Computed values

With PBEsol on HSE06 geometries, we obtain for Re on Ga's site in β-Ga2O3 [C2/m] (charge +3, spin 1/2, on the Ga site with 6 O at a mean 2.00 Å, about Cs symmetry, nucleus: Ga with 6 O at 1.89 to 2.16 Å, 3.17 Å from the atom with the most spin, mean of 2 alike) a ⁶⁹Ga quadrupole coupling constant of 17.4 MHz and a local spin population from Voronoi analysis of 0.017 electrons.
With r2SCAN, we obtain for magnesium at the symmetric [1-10] tilt boundary Σ3 (112) of fcc iridium (substituting for Ir, 1.38 solute atoms per nm²) a minimum Mg–Ir separation of 2.68 angstrom, a Bader charge q_B of the Mg impurity of 1.64 e and an expansion normal to the boundary relative to the clean boundary of 0.00 angstrom.
With r²SCAN+rVV10, we obtain for diamond(111), with one H on each top C atom, after adsorbing 4.6 H per nm² (0.88 nm² cell) (remark: a rebuilt layer, which a real surface needn't reach) a back bonds broken per computational cell of 3.
Calculations on an S atom (in F3S; bonded to 3 F, and to O of the surface) of reacted SF4 (split into F3S (on O and Zr) and F (on Zr)) on clean monoclinic ZrO2(-111) slab (coverage 0.75 per nm²) with r²SCAN ΔSCF on r²SCAN+rVV10 geometries (remark: not checked against measurements; other products may be lower; less sure, as electrons probably drifted into a level that the hole pulls down) yield a shift in S 2p3/2 core ionisation energy relative to sulfur attached to 4 F in SF4 gas of -2.95 eV and a screening contribution to the S 2p3/2 binding energy shift with respect to S bound to 4 F atoms in gaseous SF4 of -2.23 eV.
With G0W0@ωB97X-D3(BJ)//ωB97X-D3(BJ), we obtain for gaseous Zn(NHtBu)2 (name: bis(tert-butylamido)zinc) (remark: not checked against measurements) a binding energy of the occupied level numbered 2 from the HOMO, degenerate sets counted once of 10.8 eV, a binding energy of the occupied level numbered 3 from the HOMO, degenerate sets counted once of 11.4 eV, a binding energy of the occupied level numbered 4 from the HOMO, degenerate sets counted once of 11.9 eV, a binding energy of the occupied level numbered 5 from the HOMO, degenerate sets counted once of 12.1 eV, a binding energy of the occupied level numbered 6 from the HOMO, degenerate sets counted once of 12.9 eV and a binding energy of the occupied level numbered 7 from the HOMO, degenerate sets counted once of 12.9 eV.
With r2SCAN, we obtain for a Zn atom (bonded to 4 O; 2.57 Å from the defect) at interstitial H (charge +1; as a hydroxyl; nearest metals Zn at 2.4 Å, Zn at 2.4 Å, Zn at 2.6 Å, Zn at 2.6 Å and In at 2.7 Å) in amorphous In-Zn mixed oxide with a molar In-to-Zn ratio of 1:5 (remark: not checked against measurements; a learned potential made the glass; without the cell's charged background, about 0.2 eV higher per unit of positive charge; with the core hole its sign may differ) an initial-state Zn 1s binding energy relative to the average for zinc in the defect-free film of 0.21 eV and an initial-state zinc 1s core-electron binding energy minus that of the same atom without the defect of 0.10 eV.
With r2SCAN, we obtain for Zn segregant at the Ta-terminated Ir(111)/WC-type TaN(0001) coincidence interface (one solute atom per 1.02 nm², matched at 16:13 surface cells, rotated by 13.9°, TaN strained by 2.7% and 2.7%) (remark: not checked against measurements; an idealized interface, with no sites tried inside the TaN; the host has moments that may be an artifact; the conductor would break within itself first) a solute segregation energy to the free Ir fracture surface relative to a substitutional site in bulk Ir (negative if bound) of -0.80 eV.
With RPBE//rev-vdW-DF2, we obtain for the reaction IrCl(CO)3* → Ir(CO)3* + Cl* on Si-terminated IrSi(011) (axes b < a < c) precovered with 3.8 N(CH3)2 per nm² (1.57 nm² cell) (remark: any barrier to entering the layer is left out) an energy of the activated complex relative to the reactant in the gas phase of 0.53 eV.